Calculated properties

amorphous mixed oxide of indium, gallium and zinc in the atomic proportions 2:1:2, In atom (bonded to 5 O; to 4 O without the defect; 3.63 Å from the defect) at an O vacancy (charge +2; the missing O was bonded to 2 In and 1 Zn; nearest metals In at 2.2 Å, In at 2.3 Å, Zn at 2.5 Å, Zn at 2.9 Å and Ga at 3.5 Å) by DFT-r2SCAN (remark: not checked against measurements; a learned potential made the glass; without the cell's charged background, about 0.2 eV higher per unit of positive charge; with the core hole its sign may differ) -> initial-state In 1s core-level shift (CLS) from the mean In binding energy in the defect-free film -0.12 eV, In 1s binding energy shift without final-state effects, relative to the same atom in the absence of the defect 0.20 eV
fluorinated monoclinic HfO₂(1̄11) with 18.3 × 10¹⁴ F atoms/cm², one impact of a neutral 25 eV F atom, perpendicular incidence, target point 0.1 Å from the highest Hf, line 0.54 Å from F lying 1.8 Å above the top and 0.10 Å from Hf lying at the top, substrate at 0 K by PBEsol on r2SCAN geometries (remark: not checked against measurements; one trajectory, not a mean) -> post-impact energy change, relaxed slab holding the F plus departed species at rest, referenced to the pristine slab plus free projectile 1.69 eV
clean (110) surface of molybdenum, band of the up-and-down vibration of H bonded to three Mo (mixed with the in-plane vibration of H bonded to three Mo; the higher in wavenumber of 2 such; one mode per cell) at the reacting site after the step SiH3* → SiH2* + H* (earlier: SiH4 dissociates at its bond to H), slab model with a cell area of 1.1 nm² by rev-vdW-DF2 (remark: such values missed their lab check in r2SCAN+rVV10; the product may have lower forms) -> harmonic vibrational frequency 1175 cm^-1
a-InZnO (In:Zn = 1:2), O atom (neighbours Zn at 1.95 Å (which has 4 O), Zn at 2.03 Å (4 O), Zn at 2.06 Å (4 O), In at 2.18 Å (6 O)), pristine, quenched model 6 by LAK ΔSCF on r2SCAN geometries (remark: not checked against measurements; a learned potential made the glass) -> ΔEB(O 1s) with respect to the pristine-film O average 0.31 eV
N on O's site with added H near the interface of amorphous HfO2 on amorphous In2O3, 2.3 Å into the amorphous In2O3 from interface 1 by HISS (remark: one site in one model; one charge is only metastable; the glass itself may hold the carrier; the passivant doesn't stay bonded at the defect; includes a wider rearrangement of the stack; its depth differs with its charge; the same calculation in HSE06 missed its lab check) -> Fermi level above the amorphous In₂O₃ VBM at which charge states +5 and +4 have equal formation energy 3.04 eV
gaseous Ir(C5Me5)(CO)2, name: dicarbonyl(pentamethylcyclopentadienyl)iridium by G0W0@ωB97X-D3(BJ)//ωB97X-D3(BJ) (remark: not checked against measurements) -> binding energy of occupied level 19 counted down from the HOMO, degenerate levels counted once 15.5 eV, binding energy of occupied level 20 counted down from the HOMO, degenerate levels counted once 15.8 eV, binding energy of occupied level 21 counted down from the HOMO, degenerate levels counted once 16.2 eV, binding energy of occupied level 22 counted down from the HOMO, degenerate levels counted once 17.3 eV, binding energy of occupied level 23 counted down from the HOMO, degenerate levels counted once 18.1 eV, binding energy of occupied level 24 counted down from the HOMO, degenerate levels counted once 18.5 eV
clean CoSi₂(111) surface with Si–Co–Si trilayer termination, C atom (bonded to 3 H and N; one of 6 alike) of intact adsorbed ZrCp(NMe2)3, surface concentration Γ = 0.91 nm⁻² by r2SCAN ΔSCF on r2SCAN+rVV10 geometries (remark: not checked against measurements; partly dissociated, with a bond stretched by over 18%) -> C 1s BE shift (adsorbate-free surface WF added, ref. C bonded to 3 H and N in ZrCp(NMe2)3 gas) -0.15 eV
a C dangling bond (backed by three Si, a C adatom over a second-layer C) near the interface of SiO2 on the polar faces of 4H-SiC, 0.5 Å into the amorphous SiO2 from interface 1, the Si face, (0001), of 4H-SiC against SiO2, total charge +1, reaction: among the atoms of C-H + H on an anion, a step that breaks C-H and C-H and forms C-C, Si-C and H-H by DFT-r2SCAN (remark: one path at one site in one model; a more direct path may be much lower; more than one step, with one saddle converged; the same calculation in HSE06 missed its lab check) -> transition-state total energy relative to the neutral dangling bond plus H₂ in the gas phase plus a hole at the 4H-SiC valence-band top -1.07 eV
(111) face of bare platinum, ordered monolayer of the carboxylic acid C7H5F9O2 (R-COOH → RCOO* + ½ H2, R = 1H,1H,2H,2H-perfluorohexyl) by optB88-vdW on rev-vdW-DF2 geometries (remark: not checked against measurements; a small difference, which magnifies errors) -> grafting energy per additional molecule between grafting densities of 2.50 and 3.00 nm⁻² (negative = favourable) -1.0 eV, grafting energy per additional molecule between grafting densities of 3.00 and 3.75 nm⁻² (negative = favourable) -0.9 eV
amorphous mixed oxide of indium, gallium and zinc in the atomic proportions 1:3:6, Zn atom (bonded to 4 O at 1.93 to 2.03 Å) (the higher in coupling of 2 such), pristine, quenched model 8 by LAK on r2SCAN geometries (remark: such values missed their lab check; a learned potential made the glass) -> zinc-67 quadrupolar coupling C_Q 26.3 MHz
amorphous In-Ga-Zn oxide (In:Ga:Zn = 3:2:1), O atom (bonded to 2 In, 1 Ga and 1 Zn at 1.89 to 2.49 Å), defect-free, quenched sample 3 by r2SCAN with semicore states (remark: such values missed their lab check; a learned potential made the glass; the sign means little, as η is near 1) -> ¹⁷O quadrupolar coupling constant C_Q 2.39 MHz
c-boron nitride, Br interstitial, at the global minimum of its migration energy profile by DFT-r2SCAN (remark: not checked against measurements) -> minimum principal component of the elastic dipole tensor, charge state +1, Fermi level at the valence band maximum (positive for expansion) 44.8 eV, intermediate principal value of the force dipole tensor (elastic dipole, positive for dilation of the crystal) in the +1 charge state, EF at the valence band top 48.7 eV, maximum eigenvalue of the elastic dipole tensor Pij for q = +1 and EF = E_VBM (positive = expansive) 80.9 eV
rearranged form of amorphous Al2O3 with F, one impact of a neutral 25 eV Ar atom, incident along the normal, on a line that passes 0.41 Å from Al 1.6 Å below the top and 1.94 Å from O 0.8 Å below the top, slab at 0 K, depths below the host's highest atom, negative above it by r2SCAN molecular dynamics (remark: one trajectory, not a mean; a learned potential made the glass) -> instantaneous projectile kinetic energy (t = 1.2 fs) 25.05 eV, instantaneous projectile kinetic energy (t = 7.1 fs) 24.99 eV, instantaneous projectile kinetic energy (t = 13 fs) 24.31 eV, instantaneous projectile kinetic energy (t = 19 fs) 20.77 eV, instantaneous projectile kinetic energy (t = 25.4 fs) 7.70 eV, instantaneous projectile kinetic energy (t = 28.3 fs) 2.63 eV
a-InGaO (In:Ga = 1:5), O atom (bonded to 1 In and 2 Ga at 1.81 to 2.10 Å), pristine, quenched model 7 by LAK on r2SCAN geometries (remark: such values missed their lab check; a learned potential made the glass) -> ¹⁷O quadrupolar coupling constant C_Q 4.54 MHz
nickel monoaluminide (NiAl) (Pm3̄m, No. 221), Os incorporated on the Al sublattice by DFT-r2SCAN (remark: not checked against measurements) -> defect formation energy of dissolved Os, chemical potentials fixed by bulk Os and bulk Al 2.67 eV
the gas-phase insertion NiCl2 + SiCl2 → Ni(SiCl3)Cl by ωB97X-D3(BJ) (remark: an atom bridges the metal and another atom in the product) -> q_Hirshfeld(Ni) in the product 0.05 e, q_Hirshfeld(Si) in the product 0.32 e
Si(100)-(2×1):H with one H bonded to each Si of every dimer, band of the symmetric N-C stretch of CH2 bonded to C and N (mixed with the C-C stretch of CH3 bonded to C; rock of CH3 bonded to C; the higher in wavenumber of 2 such; one mode per cell) at the reacting site after the step Si-H* + Hf(NEt2)4 → Si-Hf(NEt2)3* + HNEt2, slab model with a cell area of 1.2 nm² by DFT-PBEsol (remark: not checked against measurements; the product may have lower forms) -> integrated IR absorption intensity per cell, polarised along the surface normal 0.1 km/mol
a-InZnO (In:Zn = 1:3), O atom (bonded to 1 In and 3 Zn; 3.74 Å from the defect) at an O vacancy (charge +2; the missing O was bonded to 2 In and 1 Zn; nearest metals In at 2.4 Å, In at 2.4 Å, Zn at 2.7 Å, Zn at 3.0 Å and Zn at 3.4 Å) by LAK on r2SCAN geometries (remark: such values missed their lab check; a learned potential made the glass) -> ¹⁷O quadrupolar coupling constant C_Q 2.66 MHz
reaction AlH3(N(CH3)3)* → AlH3* + N(CH3)3* on Al-terminated γ-TiAl(110) precovered with 17.5 Al per nm², periodic surface cell of 1.37 square nanometres by harmonic transition-state theory on rev-vdW-DF2 (remark: this method missed its lab check on clean surfaces' barriers; may be too fast, as any rise to the separated fragments isn't counted) -> log10 of the forward rate constant in s⁻¹ at 200 °C 4.7, log10 of the forward rate constant in s⁻¹ at 300 °C 6.2, log10 of the forward rate constant in s⁻¹ at 400 °C 7.3, log10 of the reaction probability per incident gas molecule at 300 °C -0.4
clean Y₂O₃(111) slab with the bixbyite structure, reaction Y* + 3 Hdmae(g) → Y vacancy holding 3 H + Y(dmae)3(g) (dmae = 2-dimethylaminoethoxide) at a top Y atom (originally bonded to 5 O), in-plane supercell area: 1.94 nm2 by HSE06-D3(BJ)//r2SCAN+rVV10 (remark: r2SCAN+rVV10 missed its lab check on which materials etch) -> energy change of the overall reaction per etched atom -0.12 eV
the reaction ZrF4* → ZrF3* + F* on Al-terminated D023-ZrAl3(110) by r2SCAN+rVV10//rev-vdW-DF2 (remark: the same calculation in rev-vdW-DF2 missed its lab check) -> intrinsic activation energy of the surface step, from the adsorbed reactant 1.22 eV, transition-state energy relative to the gas-phase reactant -1.36 eV
a-InZnO (In:Zn = 5:1), O atom (bonded to 3 In and 1 Zn; 3.85 Å from the defect) at interstitial H (charge -1; as H on metal; nearest metals In at 1.8 Å, In at 2.3 Å, In at 2.5 Å, In at 3.1 Å and In at 3.1 Å) by LAK on r2SCAN geometries (remark: such values missed their lab check; a learned potential made the glass; usually not the lowest form at this charge; includes a lasting rearrangement of the glass) -> ¹⁷O quadrupolar coupling constant C_Q -2.23 MHz
amorphous HfO₂ sandwiched between Ti₃AlC(001) electrodes, Ti atom (bonded to 2 C at 2.08 to 2.09 Å, 1 O at 2.08 Å and 2 Al at 2.86 to 2.91 Å; bonded to the added O; 2.1 Å into the electrode from the electrode's other outer plane) at interstitial O (4.0 Å into the electrode from the electrode's outer plane) in a stack by LAK ΔSCF on r2SCAN geometries (remark: atoms' shifts narrowly missed their lab check; one small model of the interface; the stack's own moments are left out) -> Ti 2p core-level shift relative to the same atom in the defect-free structure 0.21 eV
MoO₂Br₂* dissociation into MoOBr₂* and O* on Si-terminated Mo₃Si(110) with 7.4 preadsorbed Cl atoms per nm², periodic surface cell of 1.35 square nanometres by optB88-vdW//rev-vdW-DF2 (remark: the same calculation in rev-vdW-DF2 missed its lab check on clean surfaces' barriers; the saddle has no imaginary mode on a rigid slab; the layer rearranges into a higher form than its reference, and a lower one may exist) -> transition-state energy relative to the gas-phase reactant -0.60 eV